Calculated properties

Within rev-vdW-DF2, a neutral Mo vacancy in WMoSe2Te2 (P3m1) (24-atom cell, from the pure elements) is found to have an energy of formation of 3.7 eV.
Within DFT (PBEsol), a slab cut parallel to the (100) plane of LaGaO$_{3}$ (ca. 8 Å thick, outermost oxygen exchanged for sulfur) is found to have a CBM depth below vacuum of 4.7 eV.